Calculated properties

With HSE06 defect energies in mass action, we obtain for 4H-SiC, doped with 10^17.7 cm⁻³ Al, grown at 1200 °C with anion share 0.8 a log₁₀ of the valence-band hole concentration in cm⁻³ of 16.84 and a supersaturation (μ − μ_sat) of -0.461 eV.

Calculations on WS2 with 10^20.62 niobium dopant atoms per cubic centimetre, synthesized at 1100 °C with the anion share set to 0.7 with VASP (PBEsol with hybrid band edges) yield a log₁₀ of the valence-band hole concentration in cm⁻³ of 20.62, an acceptor level EA of 0.186 eV and a supersaturation (μ − μ_sat) of 0.126 eV.